Br at the S position in In2S2Te in I41md (sublattice concentration 1/12) was studied in r2SCAN, where its ΔE_sub equals 1.02 eV.
Within r2SCAN, Pb at the Ge position in Sc3CoIn3Ge2 in P31m (sublattice concentration 1/6) is found to have a ΔE_sub of 1.16 eV.
Br at the Se position (site 2 of 3) in ZnIn2SSe3 in P1 (sublattice concentration 1/15) was studied in r²SCAN+rVV10 (remark: doubtful: it includes the strain energy of another functional's geometry), where its ΔE_sub equals 0.88 eV.
Within PBEsol, Cd at the Au position in BaAuCu in P-6m2 (sublattice concentration 1/8) (remark: doubtful) is found to have a ΔE_sub of 0.89 eV.
Within PBEsol, B at the Be position in BeZn3Se4 in I-42m (sublattice concentration 1/4) is found to have a ΔE_sub of 3.38 eV.
P at the Se position in Pd8Zn2Se in P4/mmm (sublattice concentration 1/4) was studied in PBEsol, where its ΔE_sub equals -1.15 eV.
In at the Zn position in Ta4ZnC2P in P-6m2 (sublattice concentration 1/4) was studied in optB88-vdW (remark: doubtful: it includes the strain energy of another functional's geometry), where its ΔE_sub equals 0.01 eV.
Rb at the Ba position in Ba2IrO4 in I4/mmm (sublattice concentration 1/10) was studied in HSE06, where its ΔE_sub equals 3.60 eV.
Sr substituting for Mg in MgVO2 in C2/m (1 in 8) was studied in vdW-DF-C09 (remark: doubtful: it includes the strain energy of another functional's geometry), where its ΔE_sub equals 1.43 eV.
Within HSE06, W at the Ca position in fluorite calcium fluoride (sublattice concentration 1/8) is found to have a ΔE_sub of 10.54 eV.
Within HSE06, Ga substituting for Pt in Cs2PtCl4 in P4/mmm (1 in 4) is found to have a ΔE_sub of 0.12 eV.
Within HSE06, Se at the N position in silver tetracyanoborate (AgBC4N4) in P-43m (sublattice concentration 1/16) (remark: doubtful: it includes the strain energy of another functional's geometry) is found to have a ΔE_sub of 3.05 eV.
Within r2SCAN, Na at the Sr position in SrLaPd2As2 in P-3m1 (sublattice concentration 1/4) is found to have a ΔE_sub of 2.03 eV.
Mo substituting for Au in AuIn2 in Fm-3m (1 in 8) was studied in SOGGA (remark: doubtful: it includes the strain energy of another functional's geometry), where its ΔE_sub equals 2.56 eV.
Within r2SCAN, As at the Zn position (site 2 of 3) in wadsleyite-type zinc silicate (sublattice concentration 1/8) is found to have a ΔE_sub of 4.76 eV.
Within MACE-MPA-0 (machine-learned potential), Nb substituting for Sb in Cu3SbSe4 in I-42m (1 in 4) is found to have a ΔE_sub of -1.43 eV.